gaseous SbCl2(py), name: dichloro(pyridine)antimony | ωB97M-V//ωB97X-D3(BJ) (remark: not checked against measurements) | adiabatic IE 5.96 eV
gaseous GaCl2(OiPr), name: dichloro(isopropoxo)gallium | CCSD(T)//ωB97X-D3(BJ) (remark: not checked against measurements; the ion is at best metastable) | adiabatic IE 9.85 eV
gaseous W(CO)4(NMe3), name: tetracarbonyl(trimethylamine)tungsten | ωB97M-V//ωB97X-D3(BJ) (remark: not checked against measurements; far from the other functionals) | adiabatic ionisation potential (AIP) for forming the rearranged cation 6.80 eV
gaseous BMe2(CH2SiMe3), name: dimethyl(trimethylsilylmethyl)borane | r2SCAN-D4//ωB97X-D3(BJ) | adiabatic IE 8.59 eV
gaseous SnCl2(NMe2), name: dichloro(dimethylamido)tin | PBE0-D3(BJ)//ωB97X-D3(BJ) (remark: not checked against measurements; the ion is at best metastable) | adiabatic IE 8.02 eV
gaseous MoF5(hmds), name: (bis(trimethylsilyl)amido)pentafluoromolybdenum | ωB97M-V//ωB97X-D3(BJ) (remark: not checked against measurements; the ion is at best metastable) | adiabatic IE 9.42 eV
gaseous InCp2, name: bis(cyclopentadienyl)indium | ωB97M-V//ωB97X-D3(BJ) (remark: not checked against measurements) | adiabatic ionisation potential (AIP) for forming the rearranged cation 6.14 eV
gaseous S(OtBu), name: (tert-butoxo)sulfur | ωB97M-V//ωB97X-D3(BJ) (remark: not checked against measurements) | adiabatic IP (cation fragments into a weakly bound complex) 7.86 eV
gaseous Mg(SiMe3), name: (trimethylsilyl)magnesium | ωB97M-V//ωB97X-D3(BJ) (remark: not checked against measurements) | adiabatic IE 5.63 eV
gaseous Cr(CO)4(NCMe), name: (acetonitrile)tetracarbonylchromium | B2GP-PLYP-D3(BJ)//ωB97X-D3(BJ) (remark: not checked against measurements; the double hybrid and the other functionals disagree; a ground state's spin is unsure; spin-contaminated; this method's vertical and adiabatic electronic energies are in an impossible order, so at least one is poor) | adiabatic IE 8.17 eV